DFT results

* Hf$_{2}$NbIn (Cmmm, orthorhombic): r²SCAN+rVV10 calculated energy gap 0.0 eV
* Cu$_{2}$SnTe$_{3}$ (Imm2, orthorhombic), -1.6% (001) biaxial strain: r2SCAN meta-GGA electronic density of states near the Fermi level (within about 0.2 eV) 0.091 states/eV per atom, ΔE vs. the undeformed cell 3.026 meV per atom, mean biaxial stress (tension positive) -1.077 GPa
* ordered GeS$_{0.8}$Se$_{0.2}$ (R$\bar{3}$m, rhombohedral): PET-OMAD-S (machine-learned potential) (remark: without LO-TO splitting) highest-frequency Γ mode without LO–TO splitting 251 1/cm
* Be$_{2}$Al$_{2}$Si$_{2}$P$_{5}$N (P1, triclinic): r2SCAN meta-GGA mean nearest-neighbour (NN) distance of phosphorus for a coordination number of 4 2.251 Å
* SrAlGaPo4 (I222): r²SCAN+rVV10 average volume per atom 35 A^3/atom
* AlB2-type MnB$_{2}$: rev-vdW-DF2 net spin moment 0.0 μ_B/atom; vs experimental value: saturation moment per atom = 0.0833 μB (AlB2 type, bulk magnetic measurements)
* Po$_{3}$TeSe$_{8}$ (C2, monoclinic): rVV10 Hill shear modulus 17.23 GPa, polycrystalline Young's modulus (Hill) 43.62 GPa, maximum zone-centre vibrational frequency of the computational cell 164.1 1/cm, mixing energy relative to TeSe$_{2}$ and PoSe$_{2}$ in the C2 structure 4.222 meV per atom, VRH Poisson's ratio 0.266
* Zr$_{3}$GeO$_{8}$ (I$\bar{4}$2m, tetragonal), -1% (110) biaxial strain: PET-MAD-S 1.6 (machine-learned potential) ΔE vs. the undeformed cell 2.480 meV per atom, mean biaxial stress (tension positive) -3.786 GPa